Calculated properties

With r2SCAN meta-GGA, we obtain for Sr2Ga5Ge3 (P-4m2) an ε″ (interband, 0.5 eV) of 48, an ε″ (interband, 0.75 eV) of 28, an ε″ (interband, 1 eV) of 34, an ε″ (interband, 1.25 eV) of 26, an ε″ (interband, 1.5 eV) of 24 and an ε″ (interband, 2 eV) of 23.

Calculations on Fr6Cl5 (C2/m) with r2SCAN+rVV10 yield a mean Bader basin volume V_Bader of Fr of 50.8 Å3 and a mean Bader basin volume V_Bader of Cl of 40.3 Å3.

With r2SCAN+rVV10, we obtain for C8H12CuN4O6V2 (P2_1/c) a net magnetization of 0.03 μB/atom.

With r2SCAN meta-GGA, we obtain for V4Mn5Fe (P4/mmm) a DOS at EF of 0.64 per eV per atom.

With r2SCAN meta-GGA, we obtain for Ce3Ru4Al12 (P6_3/mmc) a plasma frequency of 1.35 eV, an RMS Fermi velocity of 1.73 ×10⁵ m/s, a ρ0λ product of 61.4 ×10⁻¹⁶ Ω m², a lowest Drude plasma frequency of 0.73 eV, a ħω_p (max) of 1.58 eV and a ρ × λ (best axis) of 50.0 ×10⁻¹⁶ Ω m².

Calculations on Y2Pd4ZnGa3 (P-4m2) with r2SCAN meta-GGA yield a distance between the nearest palladium and gallium atoms of 2.47 Å, a distance between the nearest palladium and zinc atoms of 2.57 Å and a distance between the nearest yttrium and palladium atoms of 3.08 Å.

With r2SCAN meta-GGA, we obtain for TiNbAlC (P-3m1) a ρλ figure of merit along the worst transport axis of 154 ×10⁻¹⁶ Ω m².

Calculations on Y2CoRuZn (Imm2) with r2SCAN meta-GGA yield a 4d orbital population per Y atom (occupied states) of 2.2, an yttrium 4d band centre (filled states only, Fermi level at zero) of -2.15 eV, a 3d orbital population per Co atom (occupied states) of 7.8, a cobalt 3d band centre (filled states only, Fermi level at zero) of -2.14 eV, a 4d orbital population per Ru atom (occupied states) of 7.6 and a ruthenium 4d band centre (filled states only, Fermi level at zero) of -2.07 eV.